First-principles data

formula & symmetry & measured & theory & remark & result \\
\hline
LiAu2Ga & Fm-3m & - & r²SCAN & - & root-mean-square Fermi velocity 12.97 10⁵ m/s \\
Mg(SCN)$_2$ & #14 & - & TASK & - & theoretical excess of the least direct gap over the band gap in TASK 0.34 eV \\
LiCuAl & #194 & - & GGA-PBEsol & - & volume 13.5 Å³ per atom \\
Cs2MgI4 & I4/mmm & - & DD-r²SCANH with spin-orbit coupling & - & theoretical band gap 4.80 eV \\
rutile CrO2 & P42/mnm & saturation magnetisation 0.647 T (rutile, 293 K) & r²SCAN+rVV10 & - & largest atomic moment 1.82 μB; magnetisation 0.83 T; size of the spin polarisation at Fermi level 100 %; lead of parallel spins over the best other order 64 meV per magnetic atom \\
Lu$_4$PbC$_2$Sb & #194 & - & r²SCAN+rVV10, from the Fermi surface & - & mean plasma frequency 4.49 eV \\
HgPbBi & P-6m2 & - & r²SCAN & - & volume 30.1 Å³ per atom \\
Pt$_2$BiTe & #166 & - & r²SCAN+rVV10 & - & volume 23.9 Å³ per atom \\
MgInGaS$_4$ & #160 & - & HSE & - & theoretical least direct gap 2.04 eV \\
PbIBr & #11 & - & rev-vdW-DF2 & - & theoretical least direct gap 2.31 eV \\
K$_{16}$Si$_7$O$_{12}$ & #218 & - & r²SCAN with independent particles and HSE06's gap, at long wavelengths & - & long-wave birefringence by independent particles 0.000; long-wave refractive index by independent particles 1.93 \\
Sr$_3$H$_3$I$_2$Br & #67 & - & r²SCAN+rVV10 & - & shear modulus 15 GPa; Young's modulus 36.6 GPa \\
CsNd2CuSe4 & Cmcm & - & PBEsol, harmonic & - & top of the phonon spectrum by PBEsol 212 cm⁻¹; most imaginary phonon (negative, or 0 if there is none) by PBEsol 0 cm⁻¹; lowest optical phonon at Γ (negative if imaginary) by PBEsol 32 cm⁻¹; mean frequency of Cu's vibrations by PBEsol 113 cm⁻¹; root-mean-square displacement of Cu along one axis at 298 K by PBEsol 0.125 Å; root-mean-square displacement of Cu along one axis at 0 K by PBEsol 0.0529 Å \\
Pd$_2$SbTe & #187 & - & GGA-PBEsol & - & mean linear thermal expansion at 300 K in the full quasi-harmonic approximation by PBEsol 13.2 10⁻⁶/K; share of the other modes' expansion at 300 K that stiffening modes cancel, by PBEsol 1 %; mismatch with 8 × 10⁻⁶/K of the mean linear thermal expansion from 300 to 1000 K by PBEsol 4.4 10⁻⁶/K \\
YCo$_4$P$_3$ & #123 & - & r²SCAN & - & density 6.80 g/cm³; energy above competing phases 45 meV/atom; cohesive energy 4.92 eV/atom; states at Fermi level 0.63 per eV per atom \\
CaY$_2$Ag$_2$S$_5$ & #8 & - & GGA-PBEsol & - & volume 22.0 Å³ per atom \\
PdCl$_3$ & #71 & - & r²SCAN+rVV10 & the magnetic order is undecided & largest atomic moment 0.18 μB; magnetisation 0.02 T; lead of parallel spins over the best other order 1 meV per magnetic atom \\
RbLiSnO$_2$ & #12 & - & optB86b-vdW & - & volume 18.7 Å³ per atom \\
β-Li$_2$TiO$_3$ & #15 & density 3.42 g/cm³ & HSE & - & theoretical least direct gap 5.05 eV; density 3.47 g/cm³; energy above competing phases -49 meV/atom \\
ZrIBr & #62 & - & r²SCAN+rVV10 & - & electron mass in the lightest direction 0.418 mₑ; electron mass in the heaviest direction 28.769 mₑ; density-of-states mass of the electrons 6.414 mₑ; electrons' distance to the next band at their edge 0.00 eV; hole mass in the lightest direction 0.829 mₑ; hole mass in the heaviest direction 1.359 mₑ \\
TlNdSe$_2$ & #166 & - & r²SCAN+rVV10 & - & volume 30.4 Å³ per atom \\
K2AuH3 & C2/c & - & an independent-particle absorption spectrum (r²SCAN, shifted to HSE06's gap) & - & electronic permittivity by independent particles 3.82; long-wave birefringence by independent particles 0.183; long-wave refractive index by independent particles 1.95; spread of the onset of absorption between polarisations 1.15 eV; theoretical height of the onset of absorption above the band gap 0.04 eV \\
La$_6$RuPt & #11 & - & r²SCAN & - & energy of formation -0.47 eV per atom \\
Na$_2$Pd(CN)$_4$ & #82 & - & HSE & - & net moment 0.00 μB per atom \\